a 2-atom Mg cluster on Si(111), with one CH3 on each top Si atom, unreacted with the surface | rev-vdW-DF2 (remark: the same calculation in r2SCAN+rVV10 missed its lab check) | energy change on going from the flat-lying to the heaped or upright form 0.12 eV
MoO$_2$I$_2$ on NH-precovered Mo(321) (12.6 NH/nm²), slab cell with a surface area of 1.11 nm² | optB88-vdW//rev-vdW-DF2 (remark: the same calculation in rev-vdW-DF2 missed its lab check on clean surfaces; it may split as it lands; the clean surface was searched harder than the layer) | E$_{ads}$ − E$_{ads}$(clean surface), positive if weaker 2.76 eV
formation of CH$_3$C(CH$_3$)OH* and H* from CH$_3$CH(CH$_3$)OH* on the Ir(111) slab with Cp preadsorbed at a surface density of 1.9 nm⁻², slab cell with a surface area of 1.61 nm² | rev-vdW-DF2 (remark: the layer has a lower arrangement that the search missed) | C-H bond length in the transition state (breaking bond) 1.64 Å | ν‡ (magnitude of the imaginary frequency, fixed slab) 804 cm-1 | net Bader charge of the adsorbate at the transition state 0.05 e | ZPE correction to the forward barrier -0.17 eV
amorphous oxide of In and Zn in the atomic ratio 5:1, O atom (bonded to 3 In and 1 Zn at 1.95 to 2.19 Å), quenched, defect-free, sample ID 5 | LAK on r²SCAN geometries (remark: such values missed their lab check; a learned potential made the glass) | ¹⁷O quadrupole coupling constant (C_Q) -0.82 MHz
GaN (gallium mononitride), Va$_{\mathrm{Ga}}$-Be$_{\mathrm{Ga}}$, net spin moment: 2 μB for charge 0, 3 μB for charge -1 | HSE06 (remark: the same atoms are lower as another defect; may be a broken-symmetry spin state; the spin is unsure; such values missed their lab check) | luminescence band width at 0 K for capture of a hole by the defect with charge -1 0.39 eV
amorphous oxide of In and Ga in the atomic ratio 1:2, Ga atom (bonded to 5 O; 3.81 Å from the defect) at an O vacancy holding one H (charge +1; as H on metal; the missing O was bonded to 1 In and 3 Ga; nearest metals Ga at 1.9 Å, Ga at 1.9 Å, Ga at 2.4 Å, In at 2.7 Å and Ga at 3.2 Å) | r2SCAN (remark: not checked against measurements; a learned potential made the glass; without the cell's charged background, about 0.2 eV higher per unit of positive charge; with the core hole its sign may differ) | initial-state Ga 1s core-level shift (CLS) from the mean Ga binding energy in the defect-free film 0.16 eV | initial-state Ga 1s core-level binding energy shift relative to the same atom in the defect-free structure 0.23 eV
reaction Si2H6* → 2 SiH3* on Co/Si-terminated CoSi(100) precovered with 3.2 Me-amd per nm², 1.56 nm² cell, Me-amd: N,N'-dimethylacetamidinate | harmonic transition-state theory on rev-vdW-DF2 (remark: this method missed its lab check on clean surfaces' barriers; the layer has a lower arrangement that the search missed; the saddle has no imaginary mode on a rigid slab) | log10 of the reverse reaction rate per site in s⁻¹ at unit coverages and 300 °C 4.2 | common logarithm of the reaction probability per surface collision from the gas phase at 300 °C, layer blocking not included -0.3
MgO (magnesium monoxide), H$_{\mathrm{i}}$-Ti$_{\mathrm{Mg}}$, charge 0, spin 1/2, about Cs symmetry, nucleus: Ti with 1 H at 1.62 Å and 6 O at 2.15 to 2.18 Å, part of the defect and with the most spin | PBEsol on HSE06 geometries (remark: not checked against measurements) | C$_Q$(⁴⁷Ti) 43.9 MHz
anatase titanium(IV) oxide, Mn$_{\mathrm{Ti}}$, charge 0, spin 3/2, about D2d symmetry, nucleus: Mn with 6 O at 1.89 to 1.90 Å, part of the defect and with the most spin | HSE06 (remark: not checked against measurements) | nuclear quadrupole coupling constant of ⁵⁵Mn -17.1 MHz | electric field gradient asymmetry parameter 0.00
Pt2Si (space group I4/mmm), free-standing 0.66 nm thick (101) film, 6 atomic layers, both faces Pt-terminated and cut 0.82 Å above the next Si layer | PBEsol on rescaled r²SCAN geometries (remark: not checked against measurements) | formation energy per atom relative to the parent bulk crystal at 0 K 0.436 eV per atom | (E − E$_{bulk}$)/A at 0 K (A the nominal surface area) 1.50 J m⁻²
AlN (aluminium nitride), Ti$_{\mathrm{Al}}$-Sc$_{\mathrm{Al}}$, charge -1, spin 1, about Cs symmetry, nucleus: Al with 4 N at 1.84 to 1.90 Å, 3.16 Å from the atom with the most spin, mean of 2 alike | r²SCAN on HSE06 geometries (remark: the isotropic part lacks core polarization) | ²⁷Al isotropic hyperfine coupling constant 5.34 MHz | b(²⁷Al) = (A$_∥$ − A$_{iso}$)/2 0.55 MHz
hydroxylated α-cristobalite SiO$_2$(101) (single silanols, 4.9 OH/nm²), reaction O-SiH3* + OH → O-SiH2* + H2O (hydrogen abstraction by a radical; following O-H* + SiH3(NiPr2) → O-SiH3* + HNiPr2; the grafted Si is bonded to one O of the surface), A$_{cell}$ = 1.63 nm² | HSE06-D3(BJ)//r²SCAN+rVV10 (remark: not checked against measurements; no saddle was found) | overall ΔE‡ including the desorption step (greatest rise from any state to any that follows it) 0.61 eV
single Rh adatom at a densely packed step edge of Nb(110) | PBEsol | closest Nb contact distance at the base of the step 2.43 Å | Bader charge at the step's foot -0.98 e | size of the Hirshfeld local spin moment at the step foot 0.00 Bohr magnetons
H-terminated Ge(001)-(2×1), reaction SiH3(g) + H* → SiH4(g) (abstraction by a radical) at a surface Ge atom, in-plane supercell area 2.56 nm² | r²SCAN+rVV10 (remark: not checked against measurements) | overall reaction energy, from separated reactants to separated products -0.82 eV | reaction energy from separated reactants to adsorbed products, before desorption -1.05 eV | ΔE$_{des}$ of the gaseous product 0.23 eV
bond scission in adsorbed CH$_3$CH$_2$CH$_2$ yielding CH$_3$CHCH$_2$* + H* on the Si/Ti-terminated (131) plane of the C54 polymorph of TiSi$_2$ (Miller indices for a < b < c) | rev-vdW-DF2 | C-H bond length in the transition state (breaking bond) 1.65 Å | ν‡ (magnitude of the imaginary frequency, fixed slab) 685 cm-1 | net Bader charge of the adsorbate at the transition state -0.50 e | ZPE correction to the forward barrier -0.18 eV
RuCp2 adsorbed on bare 4H-SiC(11-20), non-dissociative adsorption, θ = 0.93 nm⁻² | r²SCAN+rVV10 (remark: partly dissociated, with a bond stretched by over 18%) | shortest adsorbate–surface Ru–Si distance 2.43 Å | shortest adsorbate–surface Ru–C distance 2.33 Å | shortest adsorbate–surface C–Si distance 1.87 Å | min d(C–C) (adsorbate–substrate) 1.55 Å | largest change in Ru-C bond length on adsorption 0.864 Å | largest change in C–C bond distance upon adsorption 0.157 Å
tetragonal strontium titanium oxide, Pd$_{\mathrm{Ti}}$, charge -2, spin 1, about Ci symmetry, nucleus: Ti with 6 O at 1.80 to 2.02 Å, 3.89 Å from the atom with the most spin, mean of 2 alike | DD-PBE0 on HSE06 geometries (remark: not checked against measurements; some of the distortion may be the host's own) | C$_Q$(⁴⁷Ti) -27.8 MHz
Si$_{0.5}$Ge$_{0.5}$(100)-(2×1) with its dimer atoms each bearing one Cl, etch step (*Ge)SiCl3 + Cl(g) → *Ge• + SiCl4(g) (Cl• breaking the last Si-Ge back bond, from the Si side; once the site has reacted with 2 Cl2), at a site where one Si atom starts bonded to Cl at 2.07, Cl at 2.07, Cl at 2.09, Cl at 2.68, Ge at 2.55 Å, 1.22 nm² cell | r²SCAN+rVV10 (remark: includes the strain of a crowded layer; one random arrangement of the alloy; other bonds change too; without the halogen atom's spin-orbit coupling) | ΔE$_{ZPE}$ for the reaction, from isolated reactants to isolated products 0.02 eV
H_i in a-Al-Sn-Zn-O (Al:Sn:Zn = 1:2:4), site-averaged, Fermi level at the conduction band minimum (n-type limit), ½H$_2$ reference | HSE06 (remark: a learned potential made the glass; not checked against measurements; some of its traps are shallow in r2SCAN, and may ionise in a larger cell) | charged-state formation energy (q = -1) 0.00 eV
amorphous In-Zn oxide (In:Zn = 1:2), O atom (bonded to 1 In and 3 Zn; 2.54 Å from the defect) at interstitial H (charge -1; as a hydroxyl; nearest metals Zn at 2.4 Å, In at 2.5 Å, Zn at 2.6 Å, In at 2.7 Å and Zn at 2.7 Å) | HSE06 on r²SCAN geometries (remark: such values missed their lab check; a learned potential made the glass; it may ionize in a larger cell; metals trap two of the electrons, and in HSE06 such forms are almost never as stable as charge +1) | ¹⁷O quadrupole coupling constant (C_Q) 2.29 MHz
bond-breaking step that turns adsorbed Si$_3$H$_8$ into adsorbed SiH$_3$SiHSiH$_3$ plus hydrogen adatom on Si/Ti-terminated Ti$_5$Si$_3$(0001) | RPBE//rev-vdW-DF2 (remark: the program warned about an electronic state; it probably has a faster way to split) | activation barrier relative to the adsorbed reactant 0.29 eV | transition-state energy referenced to the vapor-phase reactant -1.18 eV
bare wurtzite ZnO(10-10), reaction Sn(NMe2)4 → Sn(NMe2)3* + NMe2* (dissociative adsorption), 1.34 nm² cell | RPBE//r²SCAN+rVV10 (remark: not checked against measurements) | precursor-state adsorption energy before reaction (negative = bound) -0.58 eV | product energy referenced to the separated reactants, at the energetically preferred site found -0.91 eV
HfCpCl3 adsorbed on Hf/N-terminated HfN(100) | RPBE//rev-vdW-DF2 (remark: the same calculation in rev-vdW-DF2 missed its lab check on binding energies) | G$_{ads}$ (harmonic), 10 Pa, 200 °C 0.08 eV | G$_{ads}$ (harmonic), 10 Pa, 300 °C 0.39 eV | G$_{ads}$ (harmonic), 10 Pa, 400 °C 0.69 eV
pristine ($\bar{1}$11) facet of m-ZrO$_2$, Si atom (in SiH3; bonded to 3 H, and to O of the surface) of reacted SiH3Cl (split into SiH3 (on O) and Cl (on Zr)), at a coverage of 0.75/nm² | PBEsol ΔSCF on r²SCAN+rVV10 geometries (remark: not checked against measurements; other products may be lower) | ΔBE(Si 2p3/2) vs. Si bonded to 3 H and Cl in SiH$_3$Cl(g) -1.72 eV
amorphous Si2N2O with 1.7 NH2, 3.4 OH and 3.4 NH per nm², reaction NH2* + MeOH → OMe* + NH3 (surface group's replacement), A$_{cell}$ = 1.18 nm² | r²SCAN+rVV10 (remark: not checked against measurements; its edge-sharing tetrahedra may be unusually reactive; one patch of a glass that a learned potential made) | energy of the transition state with respect to the infinitely separated reactants 0.32 eV | reverse activation energy from an intermediate 1.29 eV
rhombohedral perovskite lanthanum aluminum oxide, Li$_{\mathrm{La}}$, dopant-favourable growth limit, (Δμ_Li, Δμ_La) = (-2.97, -8.05) eV with respect to the elements | r²SCAN with HSE06 band edges + a polaron self-interaction correction (remark: not checked against measurements) | formation energy in the -1 charge state with the Fermi level at the valence band maximum 4.70 eV
H interstitial defect in the vicinity of the orthorhombic HfO$_2$(100)/a-SiO$_2$ interface, on the a-SiO$_2$ side, 2.8 Å from interface 2, bonds: 1 O at charge +1, 1 Hf and 1 Si at charge -1 | TASK (remark: one site in one model; its depth differs with its charge; the same calculation in HSE06 missed its lab check) | effective correlation energy U (negative for negative-U behavior), charge state 0 -3.36 eV
β-trisilicon tetranitride, Bi$_{\mathrm{Si}}$, q = -1, Bi relaxed off-site to a vacancy–interstitial-like geometry, no electron–phonon scattering, isotropic average | r²SCAN + T-matrix and Boltzmann transport (remark: this method missed its lab check on dopants that give free carriers; the defect's scattering is probably a little low; this method makes the pure crystal's conductivity far too high; a defect's relative effect may be much too large) | critical defect density n$_c$ for a 10% loss of lattice thermal conductivity (LTC) at 300 K 1.4e+18 cm⁻³ | critical defect density n$_c$ for a 50% loss of lattice thermal conductivity (LTC) at 300 K 2.4e+19 cm⁻³
amorphous In-Ga-Zn oxide (In:Ga:Zn = 1:1:2), In atom (bonded to 5 O; 3.90 Å from the defect) at an O vacancy holding two H (charge 0; as two H on metals; the missing O was bonded to 2 In and 2 Zn; nearest metals Zn at 1.8 Å, In at 2.2 Å, In at 2.4 Å, Zn at 2.6 Å and Ga at 3.3 Å) | r2SCAN (remark: such values missed their lab check, which had only other elements; a learned potential made the glass) | C_Q(¹¹⁵In) -213 MHz | quadrupolar asymmetry parameter η$_Q$ 0.54
a-InGaZnO$_4$ terminated by OH at an areal density of 6.9 nm⁻², band of the In-O stretch of OH bonded to Ga and In (mixed with the bend of OH bonded to Ga and In; one mode per cell) at the reacting site before the step O-H* + O-AlCl2* → (O)2AlCl* + HCl (earlier: AlCl3 monomer binds at O-H and loses Cl as HCl), 1.2 nm² per periodic cell | r²SCAN+rVV10 (remark: not checked against measurements; one small patch, and a learned potential made the glass; other bonds also changed, which the equation doesn't show; less sure, as it couples to atoms that were held) | absolute IR intensity A per cell (E-field perpendicular to the surface) 3.7 km/mol
W(s) formation from WO$_2$Cl$_2$(g) and 3 HCOOH(g) with 3 CO$_2$(g), 2 HCl(g) and 2 H$_2$O(g) as by-products | RPBE//rev-vdW-DF2 (remark: this method missed its lab check, putting depositions too far uphill) | reaction energy from total electronic energies 0.64 eV | free energy of reaction, ΔG$_r$, at 200 °C and a partial pressure of 1 bar for each gas -1.28 eV | free energy of reaction, ΔG$_r$, at 300 °C and a partial pressure of 1 bar for each gas -1.64 eV | free energy of reaction, ΔG$_r$, at 400 °C and a partial pressure of 1 bar for each gas -2.00 eV
amorphous oxide of In and Ga in the atomic ratio 2:1, O atom (neighbours In at 2.02 Å (which has 4 O), In at 2.09 Å (5 O), In at 2.12 Å (4 O); 3.28 Å from the defect) at interstitial H (charge -1; as H on metal; nearest metals In at 1.8 Å, In at 2.0 Å, Ga at 2.7 Å, In at 3.5 Å and In at 3.6 Å) | LAK ΔSCF on r²SCAN geometries (remark: not checked against measurements; a learned potential made the glass; usually not the lowest form at this charge; includes a lasting rearrangement of the glass; without the cell's charged background, about 0.2 eV higher per unit of positive charge) | oxygen 1s core-level binding energy minus its mean value in the film without defects 0.53 eV